formula  symmetry  method  formation energy per atom [eV/atom]
hexagonal In3RhIr2Mg3  P-62m, hexagonal  GGA-PBEsol  -0.26
tetragonal Zn2AgTa  P4mm, tetragonal  r²SCAN  0.05
monoclinic CuZn2CoMg2  C2/m, monoclinic  r2SCAN+rVV10  -0.08
SnSi4C5  I-4  r²SCAN  -0.11
hexagonal Rh6BaSi4  P-6m2, hexagonal  BLYP  -0.65
TaNbVN3  P-6  SevenNet-0 (machine-learned potential)  -0.86
hexagonal AgYO2  P63/mmc, hexagonal  MACE-MPA-0 (machine-learned potential)  -2.40
Mg3ZnS4  R-3m  PET-MAD-S 1.6 (machine-learned potential)  -1.45
monoclinic Ga3InTeSe3  Cm, monoclinic  rVV10  -0.45
rhombohedral SnLa2Se  R-3m, rhombohedral  optB88-vdW  -1.39
monoclinic Sr5N2S2  C2/m, monoclinic  GGA-PBEsol  -1.27
cubic Mo4GeSn3  P-43m, cubic  r²SCAN  1.38